Calculated properties

Ir2Ga5 (C2/c)
functional: HSE03
density of electronic states g(E) within roughly 0.4 eV on either side of the Fermi level: 0.147 states/eV per atom

MnCo₂Zn (No. 166)
functional: SOGGA11
remark: not the ground state; doubtful
density of electronic states g(E) within roughly 0.4 eV on either side of the Fermi level: 1.113 states/eV per atom
largest on-site spin moment: 2.699 μ_B

Ta₆Al₇ (No. 166), -3% strain along [112̄0], no Poisson relaxation
functional: DFT-LDA
density of electronic states g(E) within roughly 0.4 eV on either side of the Fermi level: 0.576 states/eV per atom

C₂₀H₁₆Br₄FeS₈Se₈ (No. 2)
functional: optB88-vdW
density of electronic states g(E) within roughly 0.4 eV on either side of the Fermi level: 0.128 states/eV per atom
spin polarization P close to the Fermi level: -42.37 %
largest on-site spin moment: 3.579 μ_B

Ti3MoAlCo (Amm2)
functional: r2SCAN meta-GGA
density of electronic states g(E) within roughly 0.4 eV on either side of the Fermi level: 0.679 states/eV per atom
spin polarization P close to the Fermi level: 14.71 %
largest on-site spin moment: 1.576 μ_B

AuIn₂ (No. 62), ε_biax = +1% in the (010) plane
functional: SOGGA11
remark: doubtful
density of electronic states g(E) within roughly 0.4 eV on either side of the Fermi level: 0.376 states/eV per atom

Nb₃MoCu₂Al₆ (No. 156)
functional: r2SCAN meta-GGA
density of electronic states g(E) within roughly 0.4 eV on either side of the Fermi level: 0.308 states/eV per atom

Sr₅Ga₅Pb (No. 187)
functional: WC
density of electronic states g(E) within roughly 0.4 eV on either side of the Fermi level: 0.389 states/eV per atom

ordered Ba₀.₅Ca₀.₅Cu₄P₂ (No. 12), ε_biax = +1.5% in the (100) plane
functional: rMS-RPBEl
density of electronic states g(E) within roughly 0.4 eV on either side of the Fermi level: 0.340 states/eV per atom

MnSn₆ (No. 63)
functional: r2SCAN+rVV10
density of electronic states g(E) within roughly 0.4 eV on either side of the Fermi level: 0.530 states/eV per atom
spin polarization P close to the Fermi level: -6.90 %
largest on-site spin moment: 3.888 μ_B

ordered Sr₀.₅Ca₁.₅RuGa (No. 8), [010], [100] shear strain component = +2.25%
functional: SG4
density of electronic states g(E) within roughly 0.4 eV on either side of the Fermi level: 0.683 states/eV per atom

Pb4Ge7C5 (Pm)
functional: optB86b-vdW
density of electronic states g(E) within roughly 0.4 eV on either side of the Fermi level: 0.286 states/eV per atom

C16 Al₂Cu
functional: MN12-SX
density of electronic states g(E) within roughly 0.4 eV on either side of the Fermi level: 0.286 states/eV per atom

CrRuIrGa (R3m), +2% uniaxial strain along [1-100]
functional: DFT (PBEsol)
remark: doubtful: the average over energy may be far from the value at the Fermi level itself, and can even change the other way
density of electronic states g(E) within roughly 0.4 eV on either side of the Fermi level: 0.531 states/eV per atom

TaTi₃Si₄C₈ (No. 160), under 6 GPa
functional: DFT (PBEsol)
density of electronic states g(E) within roughly 0.4 eV on either side of the Fermi level: 0.176 states/eV per atom

Pt9LiAg2 (P-3m1)
functional: vdW-DF-C09
density of electronic states g(E) within roughly 0.4 eV on either side of the Fermi level: 0.802 states/eV per atom

δ-molybdenum mononitride (No. 186), under 10 GPa
functional: r2SCAN meta-GGA
density of electronic states g(E) within roughly 0.4 eV on either side of the Fermi level: 0.361 states/eV per atom

C14 TiCr₂ (No. 194), under 9 GPa
functional: DFT (PBEsol)
density of electronic states g(E) within roughly 0.4 eV on either side of the Fermi level: 0.723 states/eV per atom

Hf₄PbSe₈Te₂ (No. 156)
functional: SCAN
density of electronic states g(E) within roughly 0.4 eV on either side of the Fermi level: 0.145 states/eV per atom

Ru₂Co₁₁NiZn₂ (No. 139), ε_biax = +2% in the (001) plane, all other strains zero
functional: SOGGA11
density of electronic states g(E) within roughly 0.4 eV on either side of the Fermi level: 1.692 states/eV per atom
spin polarization P close to the Fermi level: -25.55 %
largest on-site spin moment: 1.446 μ_B

C10H6Br2AgI4N2 (P-1)
functional: r2SCAN+D3(BJ)
remark: doubtful: a missing or small moment may come from starting with too little spin, or none
density of electronic states g(E) within roughly 0.4 eV on either side of the Fermi level: 0.114 states/eV per atom

Ir4Mn (C2/m), at 4 GPa
functional: r2SCAN meta-GGA
density of electronic states g(E) within roughly 0.4 eV on either side of the Fermi level: 0.786 states/eV per atom
largest on-site spin moment: 3.504 μ_B

Ni₂AgPb (No. 123)
functional: MVS
density of electronic states g(E) within roughly 0.4 eV on either side of the Fermi level: 0.569 states/eV per atom

4Hc-tantalum diselenide (No. 186), ε_biax = +1% in the (0001) plane, all other strains zero
functional: HSE06+D3(BJ)
density of electronic states g(E) within roughly 0.4 eV on either side of the Fermi level: 0.520 states/eV per atom